{"formula": "gallium nitride", "case": "nearest-neighbor In_Ga–Cd_Ga pair, charge 0, spin 1/2, about Cs symmetry, nucleus: Ga with 4 N at 1.93 to 1.95 Å, 1.94 Å from the atom with the most spin", "xc": "PBEsol on HSE06 geometries", "⁶⁹Ga quadrupole coupling constant [MHz]": 9.10, "atomic spin population (Voronoi partitioning) [electrons]": -0.002}
{"formula": "β-gallium(III) oxide", "case": "Pt_Ga defect, charge 0, spin 1/2, on the Ga site with 6 O at a mean 2.00 Å, about C1 symmetry, nucleus: Ga with 6 O at 1.89 to 2.11 Å, 3.1 Å from the atom with the most spin", "xc": "DD-PBE0 on HSE06 geometries", "⁶⁹Ga quadrupole coupling constant [MHz]": -11.6, "atomic spin population (Voronoi partitioning) [electrons]": 0.000}